First-principles data

compound, space group, system, theory, orientationally averaged κ_lat at room temperature from r2SCAN [W m-1 K-1], "lattice thermal conductivity along the least conductive direction at room temperature (BTE, r2SCAN) [W m-1 K-1]", max/min LTC anisotropy at room temperature (DFT-r2SCAN + BTE), average phonon broadening relative to mode frequency at room temperature from the BTE with the r2SCAN functional [%], "proportion of κ_L due to wave-like phonon tunnelling at room temperature (Boltzmann equation, r2SCAN) [%]"
BeZnSnGeP4, "I-4, #82", temperature: 300, Boltzmann equation in r²SCAN, 28.6, 28.20, 1.02, 0.42, 0.20
YTa2NbO6, "Cmcm, #63", temperature: 300, Boltzmann equation in r²SCAN, 21.8, 9.36, 3.01, 0.46, 0.68